Sc6Sb2P [P-62m]; r2SCAN; density of electronic states g(E) within roughly 0.4 eV on either side of the Fermi level: 1.058 states/eV per atom
Cu3Au-type Cu3Pd, Pt-on-Cu substitution (Pt_Cu), 1 in every 24 substituted; HSE06; density of electronic states g(E) within roughly 0.4 eV on either side of the Fermi level: 0.267 states/eV per atom